Computed values

## Ru_1 on Rh(100)
transition-state theory on PBEsol with r2SCAN+rVV10's prefactor results
remark: the same calculation in r2SCAN+rVV10 missed its lab check on barriers; functionals disagree on its spin
hopping rate per path in the easiest direction at 25 °C: 7.6e-07 s⁻¹
hopping rate per path in the easiest direction at 100 °C: 0.0040 s⁻¹
hopping rate per path in the easiest direction at 250 °C: 71 s⁻¹
hopping rate per path in the easiest direction at 400 °C: 16000 s⁻¹

## single W adatom on 3% biaxially tensile-strained Cu(111)
transition-state theory on PBEsol with r2SCAN+rVV10's prefactor results
remark: not checked against measurements; only a scale, as the barrier is under 3 kT
hopping rate per path in the easiest direction at 25 °C: 5.4e+11 s⁻¹
hopping rate per path in the easiest direction at 100 °C: 6.7e+11 s⁻¹
hopping rate per path in the easiest direction at 250 °C: 8.4e+11 s⁻¹
hopping rate per path in the easiest direction at 400 °C: 9.5e+11 s⁻¹

## isolated Cu adatom on Ru(0001) with 25% Ir in the top layer
transition-state theory on r2SCAN+rVV10 results
remark: not checked against measurements; the added element's arrangement is assumed; only a scale, as the barrier is under 3 kT
hopping rate per path in the easiest direction at 400 °C: 1.2e+11 s⁻¹

## isolated Co adatom on Ta(110) with 25% In in the top layer
transition-state theory on r2SCAN+rVV10 results
remark: not checked against measurements; functionals disagree on its spin; the added element's arrangement is assumed
hopping rate per path in the easiest direction at 25 °C: 3.1e-05 s⁻¹
hopping rate per path in the easiest direction at 100 °C: 0.084 s⁻¹
hopping rate per path in the easiest direction at 250 °C: 680 s⁻¹
hopping rate per path in the easiest direction at 400 °C: 100000 s⁻¹

## H_1 on W(110)
transition-state theory on PBEsol with r2SCAN+rVV10's prefactor results
remark: the same calculation in r2SCAN+rVV10 missed its lab check on barriers; only a scale, as the barrier is under 3 kT
hopping rate per path in the easiest direction at 100 °C: 7.3e+11 s⁻¹
hopping rate per path in the easiest direction at 250 °C: 1.7e+12 s⁻¹
hopping rate per path in the easiest direction at 400 °C: 2.9e+12 s⁻¹

## lone Ru adatom on 3% biaxially compressed Ir(111)
transition-state theory on r2SCAN+rVV10 results
remark: not checked against measurements
hopping rate per path in the easiest direction at 25 °C: 2.3e+09 s⁻¹
hopping rate per path in the easiest direction at 100 °C: 8.8e+09 s⁻¹
hopping rate per path in the easiest direction at 250 °C: 4.2e+10 s⁻¹

## lone Ti adatom on an octahedrally coordinated (1T) HfS2 monolayer
transition-state theory on r2SCAN+rVV10 results
remark: this method missed its lab check on barriers; may depend on the cell and k-mesh
hopping rate per path in the easiest direction at 25 °C: 1.6e-05 s⁻¹
hopping rate per path in the easiest direction at 100 °C: 0.055 s⁻¹
hopping rate per path in the easiest direction at 250 °C: 610 s⁻¹
hopping rate per path in the easiest direction at 400 °C: 110000 s⁻¹

## lone Cu adatom on 1.5% biaxially compressed Mo(110)
transition-state theory on RPBE with r2SCAN+rVV10's prefactor results
remark: not checked against measurements
hopping rate per path in the easiest direction at 25 °C: 4.3e+08 s⁻¹
hopping rate per path in the easiest direction at 100 °C: 2.1e+09 s⁻¹
hopping rate per path in the easiest direction at 250 °C: 1.3e+10 s⁻¹
hopping rate per path in the easiest direction at 400 °C: 3.4e+10 s⁻¹

## lone Co adatom on an Ta-doped Co(0001) surface (1/4 of top-layer sites substituted)
transition-state theory on RPBE results
remark: not checked against measurements; the added element's arrangement is assumed
hopping rate per path in the easiest direction at 25 °C: 4.7 s⁻¹
hopping rate per path in the easiest direction at 100 °C: 1100 s⁻¹
hopping rate per path in the easiest direction at 250 °C: 610000 s⁻¹
hopping rate per path in the easiest direction at 400 °C: 2e+07 s⁻¹

## single Mo atom adsorbed on clean NiAl(110)
transition-state theory on r2SCAN+rVV10 results
remark: this method missed its lab check on barriers; functionals disagree on its spin
hopping rate per path in the easiest direction at 25 °C: 1.5e+07 s⁻¹
hopping rate per path in the easiest direction at 100 °C: 1.6e+08 s⁻¹
hopping rate per path in the easiest direction at 250 °C: 2.5e+09 s⁻¹
hopping rate per path in the easiest direction at 400 °C: 1.2e+10 s⁻¹